Computed values

hafnium telluride (HfTe₂) (space group P3̄m1), 2D form, 1 monolayer by LDA → density of states within about 0.2 eV of the Fermi energy 0.299 states/eV per atom
intermetallic MgYGa(101̄0) surface (space group P6̄2m), film 6.2 angstroms in thickness by PBEsol → density of states within about 0.2 eV of the Fermi energy 1.025 states/eV per atom
MoSeTe (space group P2₁/m), 2D form, 1 monolayer by LDA → density of states within about 0.2 eV of the Fermi energy 0.339 states/eV per atom
intermetallic TaAl, thin film exposing the (110) face, approximately 12 Å thick, {100} in cubic notation, with indium replacing the outermost aluminum by PBEsol → density of states within about 0.2 eV of the Fermi energy 0.520 states/eV per atom
Sn3C2Ge (space group P3m1) by PBEsol → density of states within about 0.2 eV of the Fermi energy 0.233 states/eV per atom
copper tin oxide (CuSnO₂) (space group P4mm), 2D form, 2-layer stack by RPBE+D3 (remark: doubtful) → density of states within about 0.2 eV of the Fermi energy 0.288 states/eV per atom
platinum nickel silicide (PtNiSi₂) (space group Pmc2₁), (110) facet, film 9.0 angstroms in thickness by LDA → density of states within about 0.2 eV of the Fermi energy 0.383 states/eV per atom
L11 NiCu (space group R-3m), (11-20) surface, 3.7 Å film by PBEsol → density of states within about 0.2 eV of the Fermi energy 1.033 states/eV per atom, spin polarization near the Fermi level -48.12 %, highest spin moment of any atom 0.541 μ_B